DFT results

At the PBE0-D3(BJ)/SMD//B3LYP-D4 level, the oxidation of the silicon model compound Si(SiH3)2(OH)–H at the Si–H bond with AcOOH in water (explicit solvation by 3 extra waters, 1 molar etchant, oxidation in more than one elementary step) (remark: this method missed its lab check) shows a Gibbs energy of the product complex relative to the separated reactants (25 °C) of -420.5 kJ/mol.

At the ωB97M-V/SMD//B3LYP-D4 level, Ge-Ge bond cleavage in Ge(OH)3-GeH3 (a cluster model of germanium) by HF2⁻ in aqueous solution (3 additional explicit H₂O, etchant at 1 mol L⁻¹, associative reaction path) (remark: this method missed its lab check) shows a Gibbs energy of the product complex relative to the separated reactants (25 °C) of -13.7 kJ/mol.